Q: What does PBEsol on HSE06 geometries give for Sc on Si's site in diamond cubic Si [Fd-3m] (charge 0, spin 1/2, about Cs symmetry, nucleus: Si with 4 Si at 2.35 to 2.36 Å, 5.56 Å from the atom with the most spin, mean of 3 alike) (remark: sensitive to the k-mesh; the isotropic part lacks core polarization)?
A: The isotropic ²⁹Si hyperfine parameter A_iso is -11.7 MHz and the anisotropic ²⁹Si hyperfine constant b (A∥ = a + 2b) is -2.10 MHz.